{"compound": "VPt4", "space_group": "I4/m", "system": "(101) surface, 9.8 Å film", "method": "r²SCAN", "work function [eV]": 5.12}
{"compound": "NbW2Si6", "space_group": "I4/mmm", "method": "PBEsol", "bulk modulus [GPa]": 216}
{"compound": "Zr3Si5C8", "space_group": "P3m1", "system": "B substituting for C (site 5 of 8), 1 in 24", "method": "r²SCAN", "lattice constant a [Å]": 3.268, "lattice constant c [Å]": 21.87, "mean distance from the doped site to its 3 nearest neighbours [Å]": 2.035, "change in volume per atom [%]": 0.822}
{"compound": "MgZn7O8", "space_group": "No. 5", "system": "neutral Zn monovacancy (VZn) (site 1 of 4), calculated in a cell of 32 atoms", "method": "EV93", "remark": "doubtful: the moment doesn't fit the electron count, so bands are partly filled on this k-mesh", "net spin moment of the cell [μB]": 1.819, "largest spin moment on one atom [μB]": 0.256}
{"compound": "TiPtAl5", "space_group": "No. 123", "system": "Ge atom occupying an Al lattice site (GeAl) (12-fold site), sublattice concentration 1/20", "method": "r²SCAN", "lattice constant a [Å]": 4.175, "lattice constant c [Å]": 6.559, "mean distance from the doped site to its 12 nearest neighbours [Å]": 2.863, "change in volume per atom [%]": -0.003}
{"compound": "W2S3Te", "space_group": "C2/m", "system": "sheet, 2 layers", "method": "HSE06+D3(BJ)", "ionization energy [eV]": 4.64}
{"compound": "V3Mo2Ru", "space_group": "No. 123", "method": "PBEsol", "density of states within about 0.2 eV of the Fermi level [states/eV per atom]": 0.699}
{"compound": "LiLuTe2", "space_group": "No. 164", "system": "neutral interstitial H (H_i), 36-atom host supercell, chemical potentials taken from the elemental phases", "method": "r2SCAN+rVV10", "formation energy [eV]": 1.49}
{"compound": "TiCl2I", "space_group": "No. 63", "method": "HSE06+D3(BJ)", "remark": "doubtful: the cell's symmetry or starting geometry may have kept it from a lower structure", "magnetic moment [μB per atom]": 0.06}
{"compound": "HfSn2GeO8(100) surface", "space_group": "No. 65", "system": "9.9 Å thin film", "method": "r²SCAN", "surface energy [J/m²]": 1.27}
{"compound": "HgTl2SnI4", "space_group": "No. 12", "method": "PBEsol", "volume [Å³ per atom]": 36.8}
{"compound": "YIrBi(10-10) surface", "space_group": "No. 189", "system": "13.1 Å thin film", "method": "HSE06", "work function [eV]": 3.15}